amorphous InGaZnO4, reaction Zn-O + H2 → Zn-H + H-O of one molecule with one Zn-O bond, at one 1.99 Å bond picked for a low product, with the attacked Zn bonded to 4 O, and the leaving O to 1 Ga, 1 Zn and 1 In at angles of 100° and 116° to the bond, with the molecule beside it, before it reacts / r2SCAN+rVV10 (remark: a learned potential made the glass; other bonds change too) / interatomic distance from the attacked Zn center to the leaving-group O 2.09 Å / r(Zn_attacked–H_mol) for the molecule's attacking atom 2.81 Å / distance between the molecule's attacking and transferred hydrogen atoms 0.76 Å / O···H distance (leaving atom to transferred atom) 3.21 Å